formula & space group & system & theory & remark & result \\
\hline
zinc-blende GaP & F-43m & O on P's site next to Zn on Ga's site, charge -1, spin 1/2, about Cs symmetry, nucleus: Ga with 4 P at 2.35 to 2.37 Å, 3.92 Å from the atom with the most spin, mean of 2 alike & PBEsol on HSE06 geometries & this charge is never the stable one; the isotropic part lacks core polarization & A$_{iso}$(⁶⁹Ga) 143 MHz; anisotropic part (A∥ − a$_{iso}$)/2 of the ⁶⁹Ga hyperfine interaction 4.74 MHz \\
amorphous In-Ga-Zn oxide (In:Ga:Zn = 4:2:3) & - & O atom (bonded to 2 In and 1 Zn; 3.70 Å from the defect) at an O vacancy (charge +2; the missing O was bonded to 4 In; nearest metals In at 2.3 Å, In at 2.5 Å, In at 2.6 Å, Zn at 3.2 Å and In at 3.4 Å) & r2SCAN meta-GGA & not checked against measurements; a learned potential made the glass; without the cell's charged background, about 0.2 eV higher per unit of positive charge; with the core hole its sign may differ & initial-state contribution to the O 1s binding energy shift from the average over O atoms in the defect-free film -0.92 eV; initial-state chemical shift of the O 1s XPS binding energy from the same atom's defect-free value 0.28 eV \\